formula, space group, functional, E_CBM(G0W0) − EF at the n-type doping limit [eV]
LiTaO2, P6_3/mmc, "r²SCAN for the defects, against the other code's G0W0 band edges", 1.18
AlSbO4, Cmmm, "r²SCAN for the defects, against the other code's G0W0 band edges", 0.54
Sb2SiO5, Cmc2_1, "r²SCAN for the defects, against the other code's G0W0 band edges", 1.60
Cs2LiVO4, Cmc2_1, "r²SCAN for the defects, against the other code's G0W0 band edges", 0.55
BaCdAl4O8, Imm2, "r²SCAN for the defects, against the other code's G0W0 band edges", 0.74
Bi2O3, P-421c, "r²SCAN for the defects, against the other code's G0W0 band edges", -0.05